formula	system	functional	remark	result
Pca2₁ Hf0.5Zr0.5O2 with 6.25% Mg on cation sites, compensated by vacancies on 3.12% of O sites	lattice-matched to the polar phase's (111) plane under -2% biaxial strain, own minimum-energy orientation, cation disorder from a single Hf15Zr15Mg2O62 SQS	r2SCAN+rVV10	not checked against measurements	computed Eg (counting any defect levels) 4.28 eV
diamond (C)	substitutional nickel, charge -2, spin 1, about C3v symmetry, nucleus: Ni with 4 C at 1.77 to 1.78 Å, part of the defect and with the most spin	DD-PBE0 on HSE06 geometries	not checked against measurements	CQ(⁶¹Ni) -77.4 MHz
interstitial O near the interface of Al2O3 on Si(001)	7.7 Å into the Si from interface 2, the lower (001) face of Si against Al2O3, bonded to 2 Si at charge 0	HISS	one site in one model; shallow levels aren't counted	thermodynamically stable charge state across the entire band gap of Si 0.00 e
initially unpassivated tungsten (100) surface with fluorine adsorbed to an areal density of 7.5 atoms/nm²	removal of one surface atom as WF6(g), in-plane supercell area: 0.80 nm2	RPBE//r2SCAN+rVV10	not checked against measurements; an upper bound; r2SCAN+rVV10's magnetism here may be an artefact	E_rem, lowest value among the sites found, any ligands sourced from the surface 7.52 eV
monoclinic Ga2O3	pair made of a sulfur dopant on an oxygen site and the gallium vacancy, mean bond lengths 1.84 Å to the 4 O neighbours of the Ga site and 1.91 Å to the 3 Ga neighbours of the O site, net magnetization 0 μB at charge -1 and 1 μB at charge -2, metastable configuration of charge -1	hybrid DFT (HSE06)	the same atoms are lower as another defect; a lower electronic state was found; one charge is never the lowest (negative U); one vibration describes it poorly; from an extrapolated curve; such values missed their lab check	electron–phonon coupling strength (Huang–Rhys factor) in charge state -2, from the geometry of charge state -1 77
Al0.75Sc0.25N in the NaCl (B1) structure containing 8.33% zinc and 8.33% hafnium on the metal sites	0 GPa, Al28Sc12Hf4Zn4N48 quasirandom supercell, single configuration	DFT (PBEsol)	not checked against measurements	unit-cell parameter a 4.243 angstrom
m-ZrO2	pair made of an aluminum dopant on a zirconium site and a germanium dopant on a zirconium site, charge 0, spin 1/2, about C1 symmetry, nucleus: Al with 6 O at 1.88 to 2.01 Å, part of the defect, 1.93 Å from the atom with the most spin	r2SCAN on HSE06 geometries	a lower, rearranged state exists	²⁷Al nuclear quadrupole coupling constant (NQCC) 3.57 MHz; N↑ − N↓ in the atom's Voronoi cell -0.007 electrons
reaction Pt(Cp)* + H* → Pt* + CpH* on Pt(111)	-	harmonic transition-state theory on rev-vdW-DF2	this method missed its lab check on barriers; the saddle is only one stage's, and another may be higher; DFT didn't follow the whole path	log10 k_fwd (s⁻¹ per site, unit coverages) at 200 °C 0.6; log10 k_fwd (s⁻¹ per site, unit coverages) at 300 °C 2.8; log10 k_fwd (s⁻¹ per site, unit coverages) at 400 °C 4.3; common logarithm of the rate constant of the back reaction in s⁻¹ per site, at 300 °C and unit coverages 7.5